Formula; Symmetry; System; Theory; Result
BeCuGaSe3; Cc; -1% biaxial strain in the (001) plane; HSE06; "a-axis length 6.614 angstrom; b 11.46 angstrom; lattice parameter c 6.693 angstrom; mass density 5.257 g cm⁻³; average nearest-neighbor distance 2.269 angstrom; minimum first-shell coordination distance d_min of Be 2.181 angstrom"
tetragonal ordered Rb0.5K0.5Br0.5I0.5; P4/mmm; -; PBEsol; calculated band gap 3.99 eV